Simulation summary

Cu3Zn2In3S8 in P-4, no. 81, species: H2O, start: crystal by DFT-r2SCAN => energy given off on taking up H2O 0.65 eV per molecule, mass that the first step takes up as H2O 0.0 %
beryllium arsenide in P42/nmc, no. 137, species: H2O by r2SCAN+rVV10 => energy given off on taking up H2O 3.87 eV per molecule, mass that the first step takes up as H2O 5.1 %